Compound; System; Theory; Remark; Result
aqueous cleavage of the Si-O bond of Si(OSi(OH)3)2(OH)-OSi(OH)3 (a cluster model of SiO2) by HF2⁻; 1 M etchant, 3 more waters treated explicitly, associative channel; ωB97M-V/C-PCM//B3LYP-D4; this method missed its lab check; "ΔG of the reactant complex vs. separated reactants (25 °C) -7.6 kJ/mol; Gibbs energy of activation for TS1 measured from the separated reactants (Si-F formation and H transfer, 25 °C) 45.4 kJ/mol; free energy ΔG of the reaction intermediate referenced to infinitely separated reactants (adduct, 25 °C) 21.7 kJ/mol; free energy of the second transition state (Si–O bond breaking and hydrogen transfer) with respect to the isolated reactants at 25 °C 37.3 kJ/mol; ΔG(separated reactants → product complex) at 25 °C 1.4 kJ/mol"
diamond cubic Si; Zr_i, charge 0, spin 1, about C3v symmetry, nucleus: Zr with 10 Si at 2.48 to 2.83 Å, part of the defect and with the most spin; r2SCAN on HSE06 geometries; "the ground state is unsure; not fully relaxed"; integrated spin magnetization in the atom's Voronoi volume 0.529 electrons
elementary step Co(CH2CHCH2)* + H* ⟶ Co* + CH3CHCH2* on Al/Co-terminated CoAl(110); -; harmonic transition-state theory on RPBE//rev-vdW-DF2; "the program warned about an electronic state; may include the slab's own magnetism"; "log10(kf/s⁻¹) at 200 °C, per site at unit coverages -4.8; log10(kf/s⁻¹) at 300 °C, per site at unit coverages -1.8; log10(kf/s⁻¹) at 400 °C, per site at unit coverages 0.3"
amorphous SiO2 with 4.1 × 10¹⁴ F atoms/cm²; reaction RuO4 → RuO4* (with its Ru=O added across a bond of the surface's Si, which opens), 10 Pa gas pressure, 1.45 nm² cell; transition-state theory on optB88-vdW//r2SCAN+rVV10; "r2SCAN+rVV10 missed its lab check on sticking probabilities; a higher saddle may lie on the way; an unconfirmed saddle; one patch of a glass that a learned potential made; the slab has a lower form; with estimated vibrations"; "Arrhenius activation energy of the reaction from the adsorbed state at 250 °C 1.06 eV; log10 of the surface reaction rate constant relative to the adsorbed state, k in s⁻¹, T = 250 °C 0.9; base-10 logarithm of the per-site forward rate in s⁻¹ at 250 °C, assuming no reverse reaction -5.3"
Al-doped Σ3 (111)[1-10] symmetric tilt grain boundary of fcc Ir; one solute per 0.77 nm² of boundary area; DFT (PBEsol); the same calculation in r2SCAN missed its lab check; lowest segregation energy, referenced to a substitutional site in bulk Ir (negative values favour segregation) -0.16 eV
a shorted capacitor of polar (Pca21) Hf0.5Zr0.5O2 (001) between Pd(111) electrodes; 8 cation planes thick, ordered alloy, fcc Pd strained to fit the film, abrupt single-domain model, polarization counted from cubic fluorite; r2SCAN+rVV10; "this method missed its lab check; the electrode is strained by up to 5.4%; includes any change in the interface's bonding"; "n-type SBH difference between polarization states (away from minus toward the electrode) -0.33 eV; thick-film-scaled change in the interfacial barrier EC − EF on ferroelectric switching (P away from minus toward the electrode) -0.29 eV; effective screening length λ -0.024 Å"
the gas-phase dissociation RuBr2(CO)2 → RuBr(CO)2 + Br; -; r2SCAN-D4//ωB97X-D3(BJ); not checked against measurements; energy required to break the bond at T = 0 K 2.61 eV
substitutional N at the O site in a-InGaZnO with In:Ga:Zn = 2:1:2; first coordination shell of the O site before defect formation: Zn 1.88 Å, Ga 2.07 Å, In 2.16 Å, In 2.34 Å; HSE06 (relaxed in HSE06); "a learned potential made the glass; not checked against measurements, and a related check on crystals missed; one site in one model"; "charge-state transition level (+1/0) under the CBM 0.66 eV; charge-state transition level (0/-1) under the CBM 0.82 eV; charge-state transition level (+1/-1) referenced to the VBM 1.59 eV; charge-state transition level (+1/0) referenced to the VBM 1.67 eV; charge-state transition level (0/-1) referenced to the VBM 1.52 eV"
SiCl2 adsorbed on the clean Cu(111) surface; coverage 1.14 × 10¹⁴ cm⁻², molecular state; r2SCAN+rVV10; "a lower site may have been missed; at best metastable, as a reacted form is lower in r2SCAN+rVV10"; "net charge of the adsorbed species by Bader partitioning 0.06 e; adsorption-induced work function change 0.18 eV"
dication [Co(C3H4N2)2(H2O)4]²⁺ in water; "octahedral, quartet, ligand bound by 2 ring N, protonated at ring N ×2; ligand, in any protonation state: pyrazole"; B3LYP-D4/C-PCM with no outer waters; -; largest harmonic vibrational wave number ν̃ 3830 cm^-1
free-standing monolayer h-BN with a Stone-Wales defect and one adsorbed Cu atom; initial adsorption site, atom arriving from below; r2SCAN+rVV10; the atom heals the defect; "atoms-in-molecules (AIM) charge on Cu -0.01 e; m_Hirshfeld(Cu) 0.60 μ_B; net spin moment 1 μ_B; closest Cu–B distance 2.07 Å"
an N vacancy near the interface of Si3N4 on Si(111); 2.2 Å into the amorphous Si3N4 from interface 2, at a site bonded to 3 Si; hybrid DFT (HSE06); "one site in one model; this method missed its lab check"; one third of the trace of the 29Si hyperfine tensor A, atom with the most spin, charge state 0 -478.4 MHz
am-InGaZnO4; "In atom (neighbours O at 2.12, 2.14, 2.19, 2.20, 2.22 and 2.33 Å; nearest metal In at 3.16 Å; 4.0 Å from the defect) at an O vacancy (charge +1; the missing O was bonded to 2 Ga and 1 Zn; nearest metals Ga at 1.8 Å, Ga at 1.8 Å, Zn at 2.4 Å, Ga at 3.9 Å and In at 3.9 Å)"; LAK on r2SCAN geometries; "a learned potential made the glass; this form is never the stable one in HSE06"; "l = 0 component of the spin population in the atom's PAW augmentation sphere -0.001 electrons; p-projected spin density integrated over the atomic PAW sphere -0.001 electrons; d spin density integrated over the atom's PAW sphere 0.000 electrons"
SiF2I2 adspecies on the Si termination of tetragonal MoSi2(112); -; RPBE//rev-vdW-DF2; the same calculation in rev-vdW-DF2 missed its lab check; "E_ads (negative if bound) 0.26 eV; formation energy relative to HF(g), SiH4(g), HI(g) and H2(g) -3.11 eV"
clean molybdenum (110) surface; "reaction PhSH → SPh* + H* (by S-H scission; PhSH = benzenethiol), 10 Pa gas pressure, 1.12 nm² cell"; transition-state theory on r2SCAN+rVV10; "this method missed its lab check on sticking probabilities; an upper limit; no saddle was found"; base-10 logarithm of the reactive sticking coefficient, 250 °C 0.0
Si dangling bond backed by two C and one N near the nitrided SiO2/4H-SiC(11-20) interface; 0.6 Å into the 4H-SiC from interface 1, total charge 0, reaction: Si• + H2 → Si-H + H; hybrid DFT (HSE06); "one path at one site in one model; this method missed its lab check"; "Ea,fwd 0.57 eV; reverse barrier 0.03 eV; reaction energy, ΔE 0.54 eV"